Calculated properties

At the r²SCAN level, a Pt substitutional on Au (Pt_{Au}) in α-TiAu (substituted fraction x = 1/16) shows a near-Fermi-level density of states (DOS, window half-width ≈ 0.4 eV) of 0.551 states/eV per atom.